InRu5Hf4(001) [P4/mmm], slab: large by RPBE => ΔE_H2O* (RPBE) -0.08 eV, ΔE_NH3* (RPBE) -0.08 eV, E_ads(H2O) − E_ads(NH3) (RPBE) 0.005 eV
OsZnO4(010) [Cmmm] by RPBE => ΔE_H2O* (RPBE) -0.38 eV
BiTmTe3(11-20) [R3m] by RPBE => ΔE_H2O* (RPBE) -0.98 eV
Ni3Pt4Al [I4/mmm], (114) surface, slab: large by RPBE => ΔE_H2O* (RPBE) -0.17 eV, ΔE_NH3* (RPBE) -0.61 eV, E_ads(H2O) − E_ads(NH3) (RPBE) 0.45 eV